First-principles data

When the (100) surface of Mg2Ga2Al3 [C2/m, no. 12] (thickness t = 4.7 Å) is calculated with r2SCAN, the specific surface energy is 0.84 J m⁻².
When the (110) surface of CrAl [P4/nmm] (12.6 Å film) is calculated with HSE06 (remark: doubtful: it includes the strain energy of another functional's geometry), the specific surface energy is 2.07 J m⁻².
We ran r2SCAN on the (100) surface of LaPdAuSn2 [P4/nmm, no. 129] (thickness t = 4.6 Å) and found that its specific surface energy is 0.91 J m⁻².
When the (10-10) surface of In2Sn7 [P-31m] (19.7 Å film) is calculated with r2SCAN (remark: doubtful: this method may have relaxed the cell to another structure than the given one), the specific surface energy is 0.28 J m⁻².
When the (101) surface of IrIn2 [I4/mcm, no. 140] (thickness t = 4.3 Å) is calculated with HSE06 (remark: doubtful: it includes the strain energy of another functional's geometry), the specific surface energy is 0.91 J m⁻².
When the (100) surface of TlHBr2 [I4/mcm, no. 140] (thickness t = 3.7 Å) is calculated with r2SCAN, the specific surface energy is 0.17 J m⁻².
When the (10-10) surface of TaCo [P63/mmc] (12.9 Å film) is calculated with mBEEF (remark: doubtful: it includes the strain energy of another functional's geometry), the specific surface energy is 2.90 J m⁻².
When the (100) surface of ZrV2B2 [I4/mmm] (5.1 Å film) is calculated with PET-OMat-S (machine-learned potential), the specific surface energy is 2.93 J m⁻².
We ran PBEsol on the (001) surface of IrSnSe [P21/c] (8.9 Å film) and found that its specific surface energy is 1.12 J m⁻².
When the (010) surface of Mg3LaY2Ir3 [Amm2, no. 38] (thickness t = 18.8 Å) is calculated with vdW-DF-C09 (remark: doubtful: it includes the strain energy of another functional's geometry), the specific surface energy is 1.67 J m⁻².
When the (110) surface of CaYCu2Ga4 [Amm2] (7.1 Å film) is calculated with LDA (remark: doubtful: it includes the strain energy of another functional's geometry), the specific surface energy is 1.50 J m⁻².
When the (11-20) surface of UCuGe [P-6m2] (4.1 Å film) is calculated with LDA+SOC (remark: doubtful: it includes the strain energy of another functional's geometry), the specific surface energy is 1.77 J m⁻².